Calculated properties

With r2SCAN+U, we obtain for Zn2Co3O8 (P6_3mc, No. 186) a modulus of rigidity of 69 GPa and a Young's modulus (Y) of 184 GPa.